Task: estimate the LDA result for Li2Nb2Se3S (P3m1).
Answer: bulk modulus K 81 GPa

Q: What does SevenNet-l3i5 (machine-learned potential) give for CuOSY (No. 166)?
A: The bulk modulus K is 118 GPa.

Q: What does PBEsol give for AgPdTi$_6$ (No. 200)?
A: The bulk modulus K is 141 GPa.

Q: What does PET-OMAD-S+D3(BJ) (machine-learned potential) give for ordered Cd$_{0.2}$Mg$_{0.6}$Zn$_{0.2}$S$_{0.4}$Te$_{0.6}$ (No. 8)?
A: The bulk modulus K is 49 GPa.

Q: What does HSE06+D3(BJ) give for Se$_6$SnTi$_2$ (No. 164)?
A: The bulk modulus K is 45 GPa.

Q: What does PBEsol give for ordered BeZnS$_{1.75}$Se$_{0.25}$ (No. 156)?
A: The bulk modulus K is 84 GPa.

Q: What does MACE-MPA-0 (machine-learned potential) give for BiCa$_2$O$_6$Sb (No. 148)?
A: The bulk modulus K is 120 GPa.

Task: estimate the PBEsol result for As$_2$Cd$_2$O$_8$Sr (No. 148).
Answer: bulk modulus K 90 GPa

Q: What does PBEsol give for InSbSe2 (P4/mmm)?
A: The bulk modulus K is 61 GPa.

Task: estimate the PBEsol result for LaAg2InO4 (P-3m1).
Answer: bulk modulus K 105 GPa

Q: What does PET-OMat-S (machine-learned potential) give for Au6LiAg (Cmmm)?
A: The bulk modulus K is 109 GPa.

Task: estimate the MACE-MPA-0+D3(BJ) (machine-learned potential) result for yttrium tantalate (No. 36).
Answer: bulk modulus K 113 GPa